r2SCAN run on Ga2Au12Ag5 in No. 12 finished: Ag 4d orbital occupancy per atom = 9.9, centre of gravity of the occupied Ag 4d states with respect to the Fermi energy = -4.54 eV, Au 5d orbital occupancy per atom = 9.7, centre of gravity of the occupied Au 5d states with respect to the Fermi energy = -4.54 eV, Ga 4s orbital occupancy per atom = 1.4, centre of gravity of the occupied Ga 4s states with respect to the Fermi energy = -7.11 eV